First-principles data

BiInKCs in R3m, at 2 gigapascals by BLYP → hole mass (harmonic mean over directions) 0.666 m_e
GaNiPdMn in I-4m2, +2% (001) biaxial strain by PBEsol+DMFT → largest lasting moment of a d shell in the paramagnet 3.646 μB, largest instantaneous moment of a d shell 3.777 μB